First-principles data

1. Co2 Hf2 Na5 O24 Tl1 V6 in C2/c: r2SCAN meta-GGA density 4.85 g/cm³, energy relative to the most stable decomposition products 7 meV atom⁻¹, cohesive energy Ec 5.66 eV atom⁻¹
2. B1 Ce1 N2 in R-3c: r2SCAN meta-GGA K0 145 GPa
3. Ac2 Mg1 N4 Si1 in Pnma: r2SCAN+rVV10 E_form -1.43 eV atom⁻¹
4. B5 Li1 O10 Pb1 in P21/c: r2SCAN meta-GGA K0 85 GPa
5. Ir1 Si2 in Fm-3m: r2SCAN meta-GGA V/N 15.2 A^3/atom
6. Ba3 Mg1 O8 Si2 in P-3m1: r2SCAN meta-GGA V/N 14.2 A^3/atom
7. B4 Mn1 W2 in Immm, (001) facet: r2SCAN meta-GGA work function φ 4.90 eV
8. As1 Ge6 S26 Si6 in P1: r2SCANh theoretical SOC-corrected band gap 1.38 eV, density 2.76 g/cm³, energy relative to the most stable decomposition products 41 meV atom⁻¹
9. Ti3S4 in P63/m: r2SCAN meta-GGA V/N 18.9 A^3/atom
10. CaHgMo2O8 in P-1: r2SCAN+rVV10 density 6.07 g/cm³, energy relative to the most stable decomposition products 13 meV atom⁻¹, cohesive energy Ec 5.32 eV atom⁻¹
11. Br5 Gd1 K2 in Pnma: HSE06 hybrid DFT theoretical bandgap energy 5.07 eV
12. Bi3 In5 O1 in I4/mcm, (001) facet: PET-MAD MLIP molecular adsorption energy of H2O (MLIP-relaxed structures) -0.29 eV